DFT results

## NiAl (space group #221), free-standing 1.07 nm thick (111) film, 13 atomic layers, both faces Al-terminated
RPBE on rescaled r²SCAN geometries results
remark: not checked against measurements
E − E_bulk per atom (0 K, μ of excess atoms set to that of metallic Al): 0.190 eV/atom
E_excess/A_nominal at 0 K (surplus atoms vs. metallic Al): 1.34 J m⁻²

## Mo (space group Im-3m), free-standing 0.63 nm thick (100) film, 4 atomic layers
r²SCAN results
remark: not checked against measurements; magnetic here, unlike the bulk, perhaps spuriously
energy per atom relative to the bulk crystal at 0 K: 1.071 eV/atom
excess energy per unit nominal surface area at 0 K: 3.45 J m⁻²

## IrAl (space group Pm-3m), free-standing 0.75 nm thick (100) film, 5 atomic layers, both faces Al-terminated
r²SCAN results
remark: not checked against measurements; magnetic here, unlike the bulk, perhaps spuriously
E − E_bulk per atom (0 K, μ of excess atoms set to that of metallic Al): 0.365 eV/atom
E_excess/A_nominal at 0 K (surplus atoms vs. metallic Al): 1.63 J m⁻²

## Ru (space group P63/mmc), free-standing 0.41 nm thick (11-20) film, 3 atomic layers
r²SCAN results
remark: not checked against measurements; magnetic here, unlike the bulk, perhaps spuriously
energy per atom relative to the bulk crystal at 0 K: 1.383 eV/atom
excess energy per unit nominal surface area at 0 K: 3.32 J m⁻²